DFT results

Si-C bond-breaking step in the wet etch of SiF3-CH3 (cluster model of an organosilicate low-k dielectric) by aqueous OH⁻ with N(CH3)4⁺, 3 extra explicit H2O, [preassociated etchant] = 1 M, associative mechanism
functional: LC-ωPBE-D3(BJ)/SMD//B3LYP-D4
remark: this method missed its lab check; the change with temperature is unreliable
log10 of the Eyring rate constant per bond (s⁻¹) at 80 °C and 1 M preassociated etchant: -9.1

β-Si3N4(0001) with 6.0 OH and 6.0 NH per nm², inhibitor layer of (dimethylamino)trimethylsilane (bound by SiMe3(NMe2) + H* → SiC3H9* + C2H7N), 1.50 nm² cell
functional: HSE06-D3(BJ)//r2SCAN+rVV10
remark: r2SCAN+rVV10 missed its lab check on layers' densities and losses; the slab has a lower form
θ_sat, until sites run out or further molecules gain over 0.5 eV less than the first: 2.0 molecules per nm²

hexafluorobutadiene adsorbed on bare Ru(0001), coverage 0.99 per nm², intact
functional: r2SCAN+rVV10
min. d(F–Ru), adsorbate F to surface Ru: 2.24 angstrom
min. d(C–Ru), adsorbate C to surface Ru: 2.07 angstrom
largest change in carbon-fluorine bond length on adsorption: 0.168 angstrom
largest change in C-C bond length on adsorption: 0.168 angstrom

gaseous ZrF2(NH2), name: amidodifluorozirconium
functional: ωB97X-D3(BJ)
Zr(center)–F(ligand) distance: 1.922 angstrom
Zr–N distance: 2.026 angstrom
F–Zr–F valence angle: 125 degrees
F–Zr–N valence angle: 118 degrees

SiOCH, modeled as methylated amorphous SiO2 with 2.8 Si-CH3 and 1.4 OH per nm², reaction C3H9OSi* + H* → C3H10OSi at a full inhibitor layer of (diethylamino)trimethylsilane (bound by SiMe3(NEt2) + H* → SiC3H9* + C4H11N; 0.7 per nm²), surface cell area 1.45 nm²
functional: rev-vdW-DF2//r2SCAN+rVV10
remark: r2SCAN+rVV10 missed its lab check on layers' densities and losses; from a constrained structure, not a true saddle; one patch of a glass that a learned potential made; the products lie above the transition state; the saddle may be that of another motion; the slab may have a lower form
activation energy Ea: 5.26 eV

a-WO3 surface (4.1 OH nm⁻²) representing the native oxide of tungsten, tetrakis(dimethylamido)hafnium adsorbed on a full inhibitor layer of acetic acid (bound by AcOH + OH* → C2H3O2* + H2O; 3.4 per nm²), surface cell area 1.46 nm²
functional: rev-vdW-DF2//r2SCAN+rVV10
remark: not checked against measurements; may be too low, as electrons probably enter the slab's coarsely sampled conduction band; one patch of a glass that a learned potential made
non-dissociative adsorption energy (negative if bound): -1.37 eV

trigonal SrAl2Si2 (#164), r2SCAN-relaxed structure
functional: PBEsol
ballistic-limit conductance per cross-sectional area, current crossing the (0001) plane: 0.0795 ×10¹⁵ S/m²
ballistic-limit conductance per cross-sectional area, current crossing the (10-10) plane: 0.135 ×10¹⁵ S/m²
ballistic-limit conductance per cross-sectional area, current crossing the (11-20) plane: 0.137 ×10¹⁵ S/m²
ballistic-limit conductance per cross-sectional area, current crossing the (10-11) plane: 0.127 ×10¹⁵ S/m²

amorphous InGaO_x with In/Ga = 1/1 (atomic ratio)
functional: r²SCAN
remark: a learned potential made the glass; sensitive to soft modes
ionic part of the static dielectric constant: 9.3

N-adatom 2×2 surface of GaN(0001), covered with H, neutral Sn atom on Ga's site, 1.05 nm² supercell
functional: r2SCAN+rVV10
remark: the polar slab has an unscreened field
mean length of the Sn atom's bonds to the host (in the top atomic layer (a covered site)): 2.03 Å
mean length of the Sn atom's bonds to the host (in the top atomic layer (a site that bears an adatom)): 2.20 Å
mean length of the Sn atom's bonds to the host (in the fifth atomic layer): 2.05 Å

dissociative attachment of a free electron to BOCl2 (gas phase, products BOCl⁻ and Cl)
functional: B2GP-PLYP-D3(BJ)//ωB97X-D3(BJ)
remark: not checked against measurements
thermodynamic threshold (T = 0 K): 0.83 eV

monoclinic hafnia, nitrogen–nitrogen defect pair (N_i–N_i), charge state -2, at the O site coordinated by 3 Hf at 2.04–2.14 Å
functional: r²SCAN
remark: such values missed their lab check
defect-induced change in the 1s binding energy of one oxygen atom 3.3 Å from the center of the defect (initial-state model, relative to the perfect crystal): -0.53 eV
initial-state O 1s core-level binding-energy shift relative to the perfect crystal, averaged over 2 atoms 3.4 Å from the defect center: -0.48 eV
defect-induced change in the 1s binding energy of one oxygen atom 3.7 Å from the center of the defect (initial-state model, relative to the perfect crystal): -0.33 eV
defect-induced change in the 1s binding energy of one oxygen atom 4.1 Å from the center of the defect (initial-state model, relative to the perfect crystal): -0.51 eV
defect-induced change in the 1s binding energy of one oxygen atom 5.0 Å from the center of the defect (initial-state model, relative to the perfect crystal): -0.48 eV

amorphous Al2O3 with 7.2 OH per nm², MoO2Cl2 adsorbed on a full inhibitor layer of 1,2-ethanedithiol (bound by ethanedithiol + OH* → C2H5S2* + H2O; 2.7 per nm²), 1.11 nm² cell
functional: ωB97M-V//r2SCAN+rVV10
remark: not checked against measurements; includes a rearrangement of the surface; one patch of a glass that a learned potential made; the slab has a lower form
non-dissociative adsorption energy (negative if bound): -1.11 eV

CHCHCHCO* dissociation into CHCHCH* and CO* on Rh(211)
functional: rev-vdW-DF2
remark: not checked against measurements
reaction energy with each species adsorbed separately: -0.77 eV

wurtzite gallium(III) nitride (#186), oxygen interstitial defect (O_i), charge -1, spin 1/2, about Cs symmetry, nucleus: O with 3 Ga at 1.80 to 2.11 Å, part of the defect, 2.1 Å from the atom with the most spin
functional: r2SCAN on HSE06 geometries
remark: this charge is never the stable one
spin-up minus spin-down electron count in the atom's Voronoi cell: 0.264 electrons

gas-phase ion-pair formation e⁻ + GaMe2(SH) → GaMe2⁺ + SH⁻ + e⁻
functional: B2GP-PLYP-D3(BJ)//ωB97X-D3(BJ)
remark: not checked against measurements
thermodynamic threshold (T = 0 K): 7.51 eV

Cu (111), bare, tricarbonyl(trimethylenemethane)ruthenium adsorbed on a full inhibitor layer of butanethiol (bound by BuSH → C4H9S* + ½ H2; 6.1 per nm²), less one molecule per cell,, surface cell area 1.48 nm²
functional: r2SCAN+rVV10
remark: not checked against measurements
non-dissociative adsorption energy (negative if bound): -0.56 eV

surface step CH3CH* + O* → CH2CH* + OH* on the (111) face of nickel
functional: r2SCAN+rVV10//rev-vdW-DF2
remark: not checked against measurements
reaction energy with each species adsorbed separately: -0.09 eV

first intermediate in the aqueous oxidation of the Si-Ge bond of Si(GeH3)2(OH)-GeH3 (a cluster model of SiGe) by H2O2, 3 further explicit waters, etchant at 1 mol/L, multistep oxidation; at this point: adduct
functional: ωB97M-V/SMD//B3LYP-D4
Si-Ge Wiberg bond order (bond to the leaving group): 0.89
IAO partial charge of the central Si: 0.80 e
leaving-germanium IAO charge: 0.16 e

the reaction SiICH2CHCH2* → SiCH2CHCH2* + I* on Ni/Si-terminated NiSi(111)
functional: harmonic transition-state theory on RPBE//rev-vdW-DF2
remark: a pose that displaces a surface atom is lower; the saddle has no imaginary mode on a rigid slab; the surface itself rearranges
log10 kb (s⁻¹ per site, unit coverages) at 300 °C: 10.1

cyclo[CH2CH2CH2CHCH] adsorbed on Al-terminated γ-TiAl(110)
functional: r2SCAN+rVV10//rev-vdW-DF2
remark: the same calculation in rev-vdW-DF2 missed its lab check; the slab's lower magnetic state isn't used
adsorbate binding energy (negative = attractive): -0.57 eV
formation energy w.r.t. CH4(g) + H2(g): 4.85 eV

β-gallium(III) oxide (#12), fluorine-for-oxygen substitution (F_O), orientation-averaged, +1 charge state, three-coordinate oxygen site bonded to two octahedral gallium atoms, without scattering by free carriers
functional: PBEsol (partly with r2SCAN force constants) + T-matrix and Boltzmann transport
remark: the same calculation in r2SCAN missed its lab check on dopants that give free carriers; the defect's scattering is probably a little low
lattice thermal conductivity (LTC) with 1 × 10^17 defects/cm^3 at T = 300 K: 17.0 W/mK
κ_lat(300 K) at a defect concentration of 1×10¹⁸ cm⁻³: 17.0 W/mK
κL at 300 K with 1 × 10¹⁹ defects/cm³: 16.9 W/mK
κph (T = 300 K, N_def = 1 × 10²⁰ cm⁻³): 16.0 W/mK
κ_lat(300 K) at a defect concentration of 1×10²¹ cm⁻³: 12.0 W/mK

a-InGaZnO4 (low density, 5.53 g/cc), O atom (neighbours Ga at 1.96 Å (which has 4 O), In at 2.21 Å (5 O), In at 2.21 Å (5 O), In at 2.23 Å (6 O)), pristine, quenched model 8
functional: r²SCAN
remark: not checked against measurements; a learned potential made the glass
initial-state O 1s binding energy relative to the average for oxygen in the defect-free film: 0.62 eV

gas-phase dissociation GaBr3(py) → GaBr2(py) + Br, py: pyridine
functional: r2SCAN-D4//ωB97X-D3(BJ)
remark: not checked against measurements
bond dissociation energy at 0 K: 3.79 eV

wurtzite aluminum nitride, vacancy–silicon defect pair (V_Al–Si_Al), charge -2, atom: N with 1 Si at 1.68 Å and 2 Al at 1.83 to 1.84 Å, 1.7 Å from the defect
functional: r²SCAN
net Bader charge on N in the ground state: -2.31 e
Δq_Bader(N) relative to the pristine bulk: 0.09 e